First-principles data

amorphous InGaZnO_x (In/Ga/Zn molar ratio 3/2/1), O atom (neighbours Ga at 1.81 Å (which has 4 O), Zn at 2.00 Å (4 O), In at 2.08 Å (5 O); 2.46 Å from the defect) at an O vacancy (charge +2; the missing O was bonded to 1 In, 1 Ga and 1 Zn; nearest metals In at 2.2 Å, Ga at 2.5 Å, Zn at 2.7 Å, Zn at 2.7 Å and In at 3.5 Å), broadening width 1 eV, energies corrected to reproduce the experimental peak in ZnO / r2SCAN with a full core hole (remark: such values missed their lab check; a learned potential made the glass) / onset of the O K-edge absorption (where the cross-section reaches 0.25 Mb): 531.56 eV / centroid of the O K-edge absorption (over 528 to 548 eV): 538.57 eV / peak energy of the O K-edge absorption (1st of 3 peaks): 535.0 eV / peak energy of the O K-edge absorption (2nd of 3 peaks): 538.5 eV / peak energy of the O K-edge absorption (3rd of 3 peaks): 545.1 eV
a-InGaZnO<sub>4</sub> model prepared by cooling at 3 K/ps, O atom (neighbours Ga at 2.11 Å (which has 5 O), In at 2.16 Å (5 O), In at 2.18 Å (5 O), In at 2.20 Å (6 O); 3.09 Å from the defect) at an O vacancy (charge +2; the missing O was bonded to 1 Ga and 2 Zn; nearest metals Zn at 2.1 Å, Ga at 2.1 Å, Zn at 2.9 Å, In at 2.9 Å and Ga at 3.1 Å), broadening width 1 eV, energies corrected to reproduce the experimental peak in ZnO / LAK with a full core hole on r2SCAN geometries (remark: such values missed their lab check; a learned potential made the glass; includes a lasting rearrangement of the glass) / onset of the O K-edge absorption (where the cross-section reaches 0.25 Mb): 531.54 eV / centroid of the O K-edge absorption (over 528 to 548 eV): 538.49 eV / peak energy of the O K-edge absorption (1st of 4 peaks): 533.3 eV / peak energy of the O K-edge absorption (2nd of 4 peaks): 539.4 eV / peak energy of the O K-edge absorption (3rd of 4 peaks): 543.2 eV / peak energy of the O K-edge absorption (4th of 4 peaks): 547.0 eV